Computed values

When the band of the O-H stretch of hydrogen-bonded OH bonded to Si (the highest in wavenumber of 3 such; one mode per cell) at the reacting site before the step O-H* + (O)2Hf(NEtMe)2* → (O)3Hf(NEtMe)* + HNEtMe (earlier: Hf(NEtMe)4 binds at O-H and loses NEtMe as HNEtMe, then the grafted group loses NEtMe as HNEtMe to another O-H) on a-SiO2 terminated by OH at an areal density of 4.1 nm⁻² (supercell cross-section 1.5 nm²) is calculated with DFT (PBEsol) (remark: not checked against measurements; one small patch, and a learned potential made the glass), the IIR per cell (E ⊥ surface) is 4.9 km/mol. When the band of the Si-O stretch of OH bonded to Si (the higher in wavenumber of 2 such; one mode per cell) on β-Si3N4(0001) with 6.0 OH and 6.0 NH per nm² (1.5 nm² cell) is calculated with rev-vdW-DF2 (remark: not checked against measurements), the IIR per cell (E ⊥ surface) is 270 km/mol. When the band of the twist of SiH2 bonded to Cl and Si (one mode per cell) at the reacting site after the step SiH2Cl2(g) → SiH2Cl* + Cl* (at two neighbouring top atoms (bare Si and bare Si)) on otherwise H-terminated Si(111) (supercell cross-section 1.2 nm²) is calculated with DFT (PBEsol) (remark: not checked against measurements; the product may have lower forms; rough, from few k-points), the infrared band strength per cell, summed over the two in-plane axes is 16 km/mol. We ran DFT (PBEsol) on the band of the bend of OH bonded to two Zn (one mode per cell) at the reacting site after the step O-H* + WF6 → O-WF5* + HF on a-InGaZnO4 terminated by OH at an areal density of 6.9 nm⁻² (supercell cross-section 1.2 nm²) (remark: not checked against measurements; one small patch, and a learned potential made the glass; the product may have lower forms) and found that its IIR per cell (E ⊥ surface) is 11 km/mol.